{"compound": "tetragonal LaCu2 (110)", "space_group": "I41/amd", "system": "12.7 Å film", "method": "HSE", "electron work function [eV]": 3.02}
{"compound": "orthorhombic SrLaSi3 (100)", "space_group": "Cmcm", "system": "9.0 Å film", "method": "GGA-PBEsol", "surface energy [J/m2]": 1.15}
{"compound": "tetragonal Ni2AgCuIn8 (110)", "space_group": "P422", "system": "9.3 Å film", "method": "HSE", "remark": "doubtful: it includes the strain energy of another functional's geometry", "surface energy [J/m2]": 0.62}
{"compound": "monoclinic ordered Hf0.5Zr0.5S1.75Se0.25", "space_group": "Cm", "method": "r2SCAN+D3(BJ)", "volume per atom [Å^3/atom]": 22.8}
{"compound": "monoclinic ScBi3S6 (001)", "space_group": "P21/m", "system": "11.0 Å film", "method": "GGA-PBEsol", "ionization potential [eV]": 4.70}
{"compound": "MnCo2Al", "space_group": "Fm-3m", "system": "(110) surface, 8.0 Å film", "method": "HSE", "mean density of states in a window of roughly ±0.2 eV centred on EF [states/eV per atom]": 0.231, "electron spin polarization in an energy window around EF [%]": 30.96, "max. atomic spin moment ms [μB]": 3.906}
{"compound": "SrS3", "space_group": "Aea2", "system": "(010) surface, 4.0 Å film", "method": "MACE-MPA-0 (machine-learned potential)", "surface energy [J/m2]": 0.30}
{"compound": "tetragonal Cr2CoB2 (101)", "space_group": "P4/mbm", "system": "5.2 Å film", "method": "r²SCAN", "mean density of states in a window of roughly ±0.2 eV centred on EF [states/eV per atom]": 0.553, "electron spin polarization in an energy window around EF [%]": 46.99, "max. atomic spin moment ms [μB]": 3.124}
{"compound": "AlB2-type HfB2", "space_group": "P6/mmm", "system": "Fe_Hf, 1 in 8", "method": "LDA", "remark": "doubtful", "mean density of states in a window of roughly ±0.4 eV centred on EF [states/eV per atom]": 0.265, "total magnetization of the cell [μB]": 0.001, "max. atomic spin moment ms [μB]": 0.001}
{"compound": "orthorhombic Sr2Au3AgAl4", "space_group": "C222", "system": "Zn_Al (site 3 of 3), 1 in 12", "method": "r²SCAN", "mean density of states in a window of roughly ±0.4 eV centred on EF [states/eV per atom]": 0.455}
{"compound": "TaPt5", "system": "(110) film, about 14 Å thick ({311} on the underlying cubic axes), with Pd for the outermost Pt", "method": "r²SCAN", "electron work function [eV]": 4.79}
{"compound": "HfPt2S3Se3", "space_group": "P3m1", "system": "neutral S vacancy (site 1 of 3), 36-atom cell, from the pure elements", "method": "rVV10", "formation energy [eV]": 2.11}
{"compound": "VMo3", "system": "(010) film, about 9 Å thick ({110} on the underlying cubic axes)", "method": "optB88-vdW", "electron work function [eV]": 4.40}
{"compound": "hexagonal SnGe2C", "space_group": "P-6m2", "system": "neutral Va_Sn, 32-atom cell, from the pure elements", "method": "r2SCAN+D3(BJ)", "formation energy [eV]": 3.69}
{"compound": "Mg3BN3", "space_group": "P4/mmm", "method": "optB88-vdW", "remark": "doubtful: the gap is so narrow that the bands may be inverted", "me* [m₀]": 0.27}
{"compound": "orthorhombic SrZnGa2Sn", "space_group": "Imm2", "method": "GGA-PBEsol", "remark": "without LO-TO splitting", "highest optical phonon frequency at Γ [cm⁻¹]": 229}
{"compound": "Mg7Sc", "space_group": "I4/mmm", "method": "vdW-DF2", "mean density of states in a window of roughly ±0.4 eV centred on EF [states/eV per atom]": 0.573}
{"compound": "MgScNi", "space_group": "Cmcm", "system": "(001) surface, 5.7 Å film", "method": "mBEEF", "remark": "doubtful: it includes the strain energy of another functional's geometry", "surface energy [J/m2]": 1.31}
{"compound": "monoclinic Ta2Nb2MoSe10", "space_group": "Cm", "method": "r2SCAN+D3(BJ)", "lattice parameter a [Å]": 5.933, "lattice parameter b [Å]": 3.425, "unit-cell parameter c [Å]": 32.10}
{"compound": "trigonal ordered KPbAs0.5Sb0.5 (11-20)", "space_group": "P3m1", "system": "4.4 Å film", "method": "LDA", "remark": "doubtful: it includes the strain energy of another functional's geometry", "surface energy [J/m2]": 0.36}
{"compound": "tetragonal NaAlSe2 (110)", "space_group": "I-42d", "system": "11.7 Å film", "method": "r²SCAN", "ionization potential [eV]": 5.81}
{"compound": "tetragonal MgGa2GeN4 (100)", "space_group": "I-42m", "system": "6.9 Å film", "method": "HSE", "theoretical energy band gap [eV]": 0.72}
{"compound": "orthorhombic BaMgSnAs2 (100)", "space_group": "Cmc21", "system": "6.8 Å film", "method": "GGA-PBEsol", "theoretical energy band gap [eV]": 0.00}
{"compound": "tetragonal RbCuFCl2", "space_group": "I4/mcm", "method": "GGA-PBEsol", "remark": "without LO-TO splitting", "highest optical phonon frequency at Γ [cm⁻¹]": 431}
{"compound": "orthorhombic YSc2In3N6", "space_group": "Pmmm", "system": "P_N (next to 2 In and 4 Sc), 1 in 12", "method": "r²SCAN", "substitution energy E_sub [eV]": 2.23}
{"compound": "monoclinic ordered Mg0.5Cd0.25Hg0.25Se", "space_group": "Cm", "method": "r²SCAN", "bulk elastic modulus [GPa]": 50}
{"compound": "orthorhombic Rb2PdO2 (010)", "space_group": "Cmc21", "system": "5.6 Å film", "method": "HSE", "E_vac − E_CBM [eV]": 0.55}
{"compound": "tetragonal Y2PdAg (110)", "space_group": "P4/mmm", "system": "9.9 Å film", "method": "GGA-PBEsol", "surface energy [J/m2]": 1.07}
{"compound": "tetragonal Fe2PtAu (110)", "space_group": "P4/mmm", "system": "3.8 Å film", "method": "GGA-PBEsol", "surface energy [J/m2]": 2.00}
{"compound": "Fe6CrMo2Mn3", "space_group": "Immm", "method": "PET-OMat-S (machine-learned potential)", "volume per atom [Å^3/atom]": 12.0}
{"compound": "Ti2Ni2Ag", "space_group": "P4/mbm", "system": "Nb substituting for Ti, 1 in 12", "method": "GGA-PBEsol", "mean density of states in a window of roughly ±0.4 eV centred on EF [states/eV per atom]": 0.857}
{"compound": "Na2LiRhH6", "space_group": "Fm-3m", "method": "PET-OMAD-S (machine-learned potential)", "longitudinal wave speed cL in a polycrystal [km s⁻¹]": 5.434, "transverse sound velocity vt of the polycrystalline aggregate [km s⁻¹]": 3.392, "ΘD (elastic) [K]": 527.4}